Computed values

Compound  Case  Theory  Remark  Result
gaseous SiF2Cl2  name: dichlorodifluorosilane  binary-encounter-Bethe (BEB) theory on G0W0 levels//ωB97X-D3(BJ)  not checked against measurements  total electron-impact ionization cross section at 15 eV 0.542 Å²; total electron-impact ionization cross section at 20 eV 2.56 Å²; total electron-impact ionization cross section at 30 eV 6.05 Å²; total electron-impact ionization cross section at 50 eV 9.33 Å²; total electron-impact ionization cross section at 70 eV 10.3 Å²; total electron-impact ionization cross section at 100 eV 10.4 Å²
gaseous NbF5(OH2)  name: aquapentafluoroniobium  binary-encounter-Bethe (BEB) theory on Hartree-Fock orbitals with an ωB97M-V threshold  not checked against measurements  total electron-impact ionization cross section at 15 eV 0.0277 Å²
gaseous C4F10  name: decafluorobutane  binary-encounter-Bethe (BEB) theory on G0W0 levels//ωB97X-D3(BJ)  not checked against measurements  total electron-impact ionization cross section at 15 eV 0.0523 Å²; total electron-impact ionization cross section at 20 eV 1.41 Å²; total electron-impact ionization cross section at 30 eV 6.25 Å²; total electron-impact ionization cross section at 50 eV 12.3 Å²; total electron-impact ionization cross section at 70 eV 15.2 Å²; total electron-impact ionization cross section at 100 eV 16.7 Å²
gaseous InF2(OH)  name: difluoro(hydroxo)indium  binary-encounter-Bethe (BEB) theory on G0W0 levels//ωB97X-D3(BJ)  not checked against measurements  total electron-impact ionization cross section at 15 eV 0.324 Å²; total electron-impact ionization cross section at 20 eV 1.74 Å²; total electron-impact ionization cross section at 30 eV 4.06 Å²; total electron-impact ionization cross section at 50 eV 6.76 Å²; total electron-impact ionization cross section at 70 eV 7.86 Å²; total electron-impact ionization cross section at 100 eV 8.33 Å²